We ran PBEsol on HSE06 geometries on the Mo(i) defect in 4H-silicon carbide (4H polytype, charge +1, spin 1/2, about C3v symmetry, nucleus: C with 4 Si at 1.88 Å, 5.08 Å from the atom with the most spin, mean of 3 alike) and found that its ¹³C isotropic hyperfine parameter a_iso is 5.45 MHz, its b(¹³C) (where A∥ = a + 2b) is 0.74 MHz and its N↑ − N↓ in the atom's Voronoi cell is 0.007 electrons.
When a Ga atom (bonded to 4 O at 1.81 to 1.93 Å) in amorphous GaZnO_x (Ga/Zn = 1/1) (pristine structure from quench run 3) is calculated with LAK on r²SCAN geometries (remark: such values missed their lab check; a learned potential made the glass), the nuclear quadrupole coupling constant C_Q of ⁷¹Ga is -13.8 MHz.
When the band of the Si-O stretch of OH bonded to Si (mixed with the symmetric Si-O stretch of OH bonded to Si; motion of the slab's own bonds; the 3rd highest in wavenumber of 3 such; one mode per cell) at the reacting site after the step O-H* + SiMe3Cl → O-SiMe3* + HCl on amorphous SiO2 surface carrying 4.1 × 10¹⁴ OH/cm² (A_cell = 1.5 nm²) is calculated with r²SCAN+rVV10 (remark: one small patch, and a learned potential made the glass; the product may have lower forms), the bond length averaged over the stretching bonds is 1.631 Å, the bond-projected interatomic force constant in Cartesian coordinates is 26.0 eV/Å² and the contrib. of named motion to band is 38 %.
We ran r²SCAN+rVV10 on perovskite BaZrO3:Na,F (1 Na_Ba + 1 F_O per 8 f.u.) (lowest-energy configuration found, zero stress, space group Amm2) (remark: not checked against measurements) and found that its maximum atomic displacement of O relative to its ideal position is 0.24 Å and its maximum atomic displacement of F relative to its ideal position is 0.20 Å.
We ran transition-state theory with Eckart tunneling on ωB97M-V//ωB97X-D3(BJ) on the gas-phase formation of WO(CH3O)4 and HCl from WO(CH3O)3Cl and CH3OH by protonolysis (remark: this method missed its lab check on rates) and found that its log10(k∞/cm³ molecule⁻¹ s⁻¹) at 100 °C is -15.2, its log10(k∞/cm³ molecule⁻¹ s⁻¹) at 200 °C is -15.2, its log10(k∞/cm³ molecule⁻¹ s⁻¹) at 300 °C is -15.1 and its log10(k∞/cm³ molecule⁻¹ s⁻¹) at 400 °C is -15.1.
When the Ga(Ge)-F(i) associate in germanium-I (at the measured lattice, charge 0, atom: Ge with 1 F at 1.86 Å and 3 Ge at 2.42 to 2.43 Å, 1.9 Å from the defect) is calculated with r²SCAN ΔSCF (remark: such values missed their lab check; one k-point can split like atoms by about 0.3 eV), the EB(Ge 2p) − EB(Ge 2p, perfect crystal) is 0.73 eV, the initial-state Ge 2p binding-energy shift with respect to the pristine crystal is 0.53 eV and the core-hole screening component of the germanium 2p XPS chemical shift vs. the defect-free crystal is 0.20 eV.
We ran r2SCAN meta-GGA on near-interface N_O in an a-HfO2/a-InGaZn4O7 stack (0.8 Å from interface 2 in a-InGaZn4O7, coordinated by 1 Hf, 1 In and 2 Zn) (remark: one site in one model; shallow levels aren't counted; includes a wider rearrangement of the stack; a more oxidized form may be more stable) and found that its equilibrium charge state for EF = E_VBM of a-InGaZn4O7 is 5 e and its q at EF = E_CBM of amorphous InGaZn4O7 is -1 e.
When the gas-phase dissociative ionization e⁻ + Zr(NH2)(NMe2) → Zr(NH2) + NMe2⁺ (rearranged) + 2 e⁻ is calculated with PBE0-D3(BJ)//ωB97X-D3(BJ) (remark: not checked against measurements; a ground state's spin is unsure), the thermochemical onset at 0 K is 9.72 eV.
We ran r²SCAN+rVV10 on an F atom (bonded to W, and to Al of the surface; one of 2 alike) of intact adsorbed WF6 on bare non-crystalline Al2O3 (θ = 0.90 nm⁻²) (remark: one small patch, and a learned potential made the glass; partly dissociated, with a bond stretched by over 18%; at best metastable, as a reacted form is lower) and found that its bond distance R(F–W) is 2.19 Å, its bond length between adsorbate F and surface Al is 1.75 Å and its height z (z = 0 at the top heavy atom of the adsorbate-free surface) is 1.6 Å.
We ran rev-vdW-DF2 on CH3CH2CH on the (100) surface of iridium (remark: this method missed its lab check) and found that its formation energy (reference species: CH4(g), H2(g)) is 1.30 eV.
We ran HISS + transition-state theory with a kT/h prefactor on O-vacancy defect near the interface between Al2SiO5 and GaN(0001) (0.8 Å into the amorphous Al2SiO5 from interface 1, the Ga face, (0001), of GaN against Al2SiO5, total charge +2, reaction: H in the O vacancy + H on a nearby anion → the vacancy + H2) (remark: one path at one site in one model; the reactants have a lower arrangement; not checked against measurements) and found that its log10(k_forward [s⁻¹]), ZPE included, at 125 °C is -5.1 and its log10(k_forward [s⁻¹]), ZPE included, at 400 °C is 2.5.
When the Be(C)-Mg(C) associate in C (carbon) in Fd-3m, no. 227 (charge 0, spin 1, about C3v symmetry, nucleus: C with 4 C at 1.54 to 1.55 Å, 2.52 Å from the atom with the most spin, mean of 3 alike) is calculated with r²SCAN on HSE06 geometries, the N↑ − N↓ in the atom's Voronoi cell is 0.011 electrons.
We ran harmonic transition-state theory on optB88-vdW//rev-vdW-DF2 on ScI3* dissociation to ScI2* and I* on the Al/Sc-terminated Al3Sc(111) surface with 10.3 preadsorbed Sc atoms per nm² (lateral cell area: 1.16 nm²) (remark: the same calculation in rev-vdW-DF2 missed its lab check on clean surfaces' barriers; the saddle has no imaginary mode on a rigid slab; may be too fast, as any rise to the separated fragments isn't counted) and found that its log10 of the reactive sticking coefficient at 300 °C is 0.0.
We ran r²SCAN+rVV10//rev-vdW-DF2 on the reaction Si3H8* → SiH3SiHSiH3* + H* on Si-terminated CoSi2(111) precovered with 2.7 Me-amd per nm² (1.49 nm² cell, Me-amd: N,N'-dimethylacetamidinate) (remark: the same calculation in rev-vdW-DF2 missed its lab check on clean surfaces' barriers; the layer has a lower arrangement that the search missed; the surface itself rearranges; the layer rearranges into a higher form than its reference, and a lower one may exist) and found that its activation energy (Ea) relative to the adsorbed reactant state is 0.87 eV and its transition-state energy relative to the gas-phase reactant is 0.35 eV.
When h-BN-like ZnO with 8.33% Cd substitution on the cation sublattice, layers constrained to be planar (in-plane cell vectors of the wurtzite phase's (0001) plane scaled by -2% biaxial strain, one special quasi-random Zn44Cd4O48 cell) is calculated with r²SCAN+rVV10 (remark: not checked against measurements), the energy above the wurtzite film is 345.7 meV per formula unit.
We ran r²SCAN+rVV10 on the reaction Zn-O + HCl → Zn-Cl + H-O of one molecule with one Zn-O bond in amorphous InGaZnO4 network (at one 1.97 Å bond picked for a low product, with the attacked Zn bonded to 4 O, and the leaving O to 2 Zn and 2 In at angles of 84°, 113° and 166° to the bond) (remark: this method missed its lab check on reaction energies; a learned potential made the glass; other bonds change too; the search is unsure in glasses with a metal; the molecule falls apart with no barrier; the attacked bond doesn't fully break) and found that its net reaction energy E_rxn (reference: molecule in vacuum and empty glass matrix, negative values favorable) is -1.14 eV.